{"compound": "tetragonal LuNi₂Ge₂", "space_group": "I4/mmm", "method": "r2SCAN meta-GGA", "root mean square Fermi speed [×10⁶ m/s]": 0.51, "coupling weighted logarithmic mean phonon energy [meV]": 12, "coupling weighted root mean square phonon energy [meV]": 16, "lambda times mean square phonon energy [meV²]": 130, "phonon energy below which half of lambda lies [meV]": 11, "highest phonon energy [meV]": 35}
{"compound": "SrAu2Si2", "space_group": "I4/mmm", "method": "PBEsol + spin-orbit coupling", "root mean square Fermi speed [×10⁶ m/s]": 0.84, "coupling weighted logarithmic mean phonon energy [meV]": 12, "coupling weighted root mean square phonon energy [meV]": 20, "lambda times mean square phonon energy [meV²]": 180, "phonon energy below which half of lambda lies [meV]": 8.1, "highest phonon energy [meV]": 49}
{"compound": "orthorhombic Sc₃AsS₂", "space_group": "Immm", "method": "r2SCAN meta-GGA", "root mean square Fermi speed [×10⁶ m/s]": 0.67, "coupling weighted logarithmic mean phonon energy [meV]": 21, "coupling weighted root mean square phonon energy [meV]": 24, "lambda times mean square phonon energy [meV²]": 240, "phonon energy below which half of lambda lies [meV]": 20, "highest phonon energy [meV]": 38}
{"compound": "Pd20Te7", "space_group": "R-3", "method": "DFT (PBEsol)", "root mean square Fermi speed [×10⁶ m/s]": 0.28, "coupling weighted logarithmic mean phonon energy [meV]": 7.7, "coupling weighted root mean square phonon energy [meV]": 11, "lambda times mean square phonon energy [meV²]": 61, "phonon energy below which half of lambda lies [meV]": 7.9, "highest phonon energy [meV]": 25}